Calculated properties

## B19 VPt
DFT-PBEsol results
EPC constant λ: 0.456
mean free path of electrons at 300 K: 5.054 nm

## VNb2CN2 in #38
DFT (r2SCAN) results
EPC constant λ: 0.346
mean free path of electrons at 300 K: 4.760 nm

## Sc3B4 in #71
DFT (r2SCAN) results
EPC constant λ: 0.419
mean free path of electrons at 300 K: 4.857 nm

## LaZn2Ge2 in #12
DFT (r2SCAN) results
EPC constant λ: 0.860
mean free path of electrons at 300 K: 3.923 nm

## fcc copper, +2% axial strain along [110] at fixed cross-section
DFT-PBEsol results
EPC constant λ: 0.126
mean free path of electrons at 300 K: 38.99 nm
experiment: unstrained Cu (Fm-3m): electron–phonon coupling constant 0.13 (average over Fermi surface)

## Hf3TiC2N2 in Cmmm
DFT (r2SCAN) results
EPC constant λ: 0.563
mean free path of electrons at 300 K: 7.112 nm

## V5NbC2N4 in #38, at the lattice parameters of Ta5NbC2N4
DFT (r2SCAN) results
EPC constant λ: 0.609
mean free path of electrons at 300 K: 2.706 nm

## fcc platinum
DFT-PBEsol results
EPC constant λ: 0.522
mean free path of electrons at 300 K: 6.017 nm
experiment: electron–phonon coupling constant 0.6 (empirical, from tunnelling, Tc and specific heat)